Q: What does r²SCAN ΔSCF on r²SCAN+rVV10 geometries give for an N atom (in C4H11NSi; bonded to 2 C and Si, and to Mo of the surface) of reacted SiH3(NEt2) (split into C4H11NSi (on Mo) and 2 × H (on Mo)) on bare Mo(110) (coverage 0.89 per nm²) (remark: not checked against measurements; other products may be lower)?
A: The core-level N 1s binding-energy shift (relative to N bonded to 2 C and Si in gaseous SiH3(NEt2), after adding the adsorbate-free surface's work function) is -0.32 eV, the initial-state part of the N 1s shift (relative to N bonded to 2 C and Si in gaseous SiH3(NEt2), after adding the adsorbate-free surface's work function) is 2.35 eV and the final-state (screening) part of the N 1s shift (relative to N bonded to 2 C and Si in gaseous SiH3(NEt2), after adding the adsorbate-free surface's work function) is -2.67 eV.

Task: estimate the HSE06 (partly with r²SCAN force constants) + T-matrix and Boltzmann transport result for a substitutional Cr dopant (Cr_Ge) in germanium-I (neutral, 2 unpaired electrons) (remark: the same calculation in r2SCAN missed its lab check; leaves out scattering by the defect's spin or reorientation; from a small supercell, whose images affect the defect strongly).
Answer: κph (T = 300 K, n_def = 1 × 10¹⁷ cm⁻³) 66.4 W/(m·K), lattice thermal conductivity at 300 K for a defect concentration of 1 × 10¹⁸ cm⁻³ 65.3 W/(m·K), phononic thermal conductivity at 300 K with 1 × 10¹⁹ defects per cubic centimetre 58.5 W/(m·K), phononic thermal conductivity at 300 K with 1 × 10²⁰ defects per cubic centimeter 38.4 W/(m·K) and κ_lat(300 K) at a defect concentration of 1×10²¹ cm⁻³ 15.5 W/(m·K)

Task: estimate the ωB97M-V//r²SCAN+rVV10 result for the ligand transfer F* + TiCl4 → Cl* + TiFCl3, which hands Cl to a top Al atom (originally bonded to 3 O and 3 F; already with 1 Cl in place of as many F) on surface-fluorinated α-Al₂O₃(0001), 15.3 F nm⁻² (1.37 nm² cell) (remark: not checked against measurements; a surface atom is also pulled from its site).
Answer: energy of the adsorbed product state with respect to the separated reactants 1.54 eV

Task: estimate the DD-r²SCAN result for a substitutional Mg impurity at the Cu site (Mg_Cu) in cuprite (copper(I) oxide) (net spin 1 μB at charge 0 and 0 μB at charge -1, in a metastable form at charge 0).
Answer: mass-weighted displacement ΔQ between charge states 0 and -1 3.98 amu^½ Å and largest shift in atomic position between the relaxed 0 and -1 charge states 0.30 angstrom

Q: What does rev-vdW-DF2//r²SCAN+rVV10 give for the reaction SnH4(g) → SnH3* + H* (dissociative adsorption) at the two atoms of the upper terrace's last dimer (bare Si and bare Si) on clean Si(001)-2×1 with rebonded SB steps (4.73 nm² cell) (remark: not checked against measurements; the steps were kept buckled, though a level form with spins is lower in some methods)?
A: The ΔE_rxn from the separated reactants to the product is -2.24 eV.

Q: What does HSE06 give for a substitutional Lu impurity at the Hf site (Lu_Hf) in o-hafnia in Pca2₁, no. 29 (charge 0, spin 1/2, about C1 symmetry, nucleus: Hf with 7 O at 2.03 to 2.21 Å, 2.18 Å from the atom with the most spin) (remark: a lower, rearranged state exists; the defect's images may have set the spin's place; the electron may be partly the host's own; the isotropic part lacks core polarization)?
A: The isotropic hyperfine coupling constant of ¹⁷⁷Hf is -23.4 MHz and the ¹⁷⁷Hf anisotropic hyperfine parameter b (A∥ = a + 2b) is 0.75 MHz.

Q: What does r²SCAN give for an In atom (bonded to 5 O and 1 H; to 7 O without the defect; 2.25 Å from the defect) at interstitial H (charge -1; as H on metal; nearest metals In at 1.7 Å, In at 2.3 Å, Ga at 3.0 Å, In at 3.1 Å and Ga at 3.1 Å) in a-InGaO (In:Ga = 1:2) (remark: not checked against measurements; a learned potential made the glass; usually not the lowest form at this charge; without the cell's charged background, about 0.2 eV higher per unit of positive charge; with the core hole its sign may differ)?
A: The initial-state In 1s core-level binding energy shift relative to the In average in the defect-free film is 0.31 eV and the initial-state In 1s core-level shift (CLS) from the same atom's binding energy in the pristine structure is 0.13 eV.

Task: estimate the transition-state theory on PBEsol result for Pb_1 on Ti(0001) (remark: the same calculation in r2SCAN+rVV10 missed its lab check on barriers; the program warned about an electronic state; only a scale, as the barrier is under 3 kT).
Answer: surface-diffusion hop rate per path, lowest-barrier direction, 25 °C 6.5e+10 s⁻¹, surface-diffusion hop rate per path, lowest-barrier direction, 100 °C 8.6e+10 s⁻¹, surface-diffusion hop rate per path, lowest-barrier direction, 250 °C 1.2e+11 s⁻¹ and surface-diffusion hop rate per path, lowest-barrier direction, 400 °C 1.4e+11 s⁻¹

Task: estimate the B2GP-PLYP-D3(BJ)//ωB97X-D3(BJ) result for the gas-phase dissociative ionization e⁻ + Ni(CO)2(NCMe) → Ni(CO)(NCMe)⁺ + CO + 2 e⁻ (NCMe: acetonitrile) (remark: not checked against measurements).
Answer: thermodynamic threshold energy at 0 K 9.02 eV

Task: estimate the HISS result for Zr on Ga's site next to a vacancy of Ga in β-Ga2O3 in C2/m (on the Ga site with 4 O neighbours at a mean 1.84 Å and the Ga site with 4 O neighbours at a mean 1.84 Å, net spin 2 μB at charge 0 and 1 μB at charge -1) (remark: it has rearranged away from the named sites; one charge is never the lowest (negative U); such values missed their lab check).
Answer: structural relaxation energy of the q = 0 state from the atomic positions of the q = -1 state 1.44 eV, HR factor, q = 0, starting at the q = -1 geometry 37, effective phonon frequency ħΩ for charge state 0 in the 0/-1 configuration coordinate diagram 34 meV, structural relaxation energy of the q = -1 state from the atomic positions of the q = 0 state 1.45 eV, HR factor, q = -1, starting at the q = 0 geometry 35 and effective phonon frequency ħΩ for charge state -1 in the 0/-1 configuration coordinate diagram 37 meV

Task: estimate the LAK on r²SCAN geometries result for an O atom (bonded to 2 In and 1 Ga at 1.85 to 2.24 Å) in amorphous In-Ga-Zn oxide (In:Ga:Zn = 3:2:1) (defect-free, quenched sample 4) (remark: such values missed their lab check; a learned potential made the glass).
Answer: ¹⁷O quadrupole coupling constant (C_Q) 4.65 MHz

Q: What does PBE0-D3(BJ)//ωB97X-D3(BJ) give for the reactant complex of the gas-phase protolysis Zr(OH)3Cl + H2O → Zr(OH)4 + HCl (singlet) (remark: not checked against measurements)?
A: The relative enthalpy at 298 K (vs. separated reactants) is -51.1 kJ/mol.